DFT results

formula  symmetry  case  theory  remark  result
SrTiSiO5  C2/c  Al on Ti's site  hybrid DFT (HSE06)  further charges may be stable  (+/-) CTL above the VBM 1.20 eV; (+/-) CTL below the CBM 3.32 eV
SiS  Cmc21  -  r2SCAN+rVV10  -  computed band gap of the monolayer 0.59 eV
Sr₃Al₂Bi₄  C2/c  (110) slab, Bi termination above Al, from the bulk band edges  hybrid DFT (HSE06)  -  IP 3.40 eV
Ca₃Y₃ScS₈  R3̄m  (0001) slab, half a plane of Ca termination above S  DFT (r2SCAN)  -  surface energy σ 0.93 J m⁻²